crystal & symmetry & system & theory & remark & WF [eV] \\
\hline
Hf2AlB6 & - & thin (10-10)-oriented layer, about 9 Å thick ({11-20} on the underlying hexagonal axes) & HSEsol+SOC & - & 4.4 \\
NiBiSe & P213 & (001) surface, 9.2 Å film & DFT (r2SCAN) & - & 4.4 \\
SiBiTe3 & - & neutral Si_Bi defect in a sheet, 30-atom cell & MS0 & - & 4.9 \\
BaNbRhAs2(100) surface & I-4m2, tetragonal & 6.1 Å film & DFT-PBEsol & - & 3.5 \\
In6AsSb5(110) surface & Amm2, orthorhombic & 8.4 Å film & hybrid DFT (HSE06) & doubtful & 4.1 \\
Sr6Rh2Ag(10-11) surface & P-31m, trigonal & 9.5 Å film & DFT (r2SCAN) & - & 2.4 \\
Ta3NbC & C2/m & (110) surface, 12.5 Å film & HSE12s & - & 3.5 \\
Mg4AgGa5(110) surface & P4/mmm, tetragonal & 6.3 Å film & DFT-PBEsol & - & 4.0 \\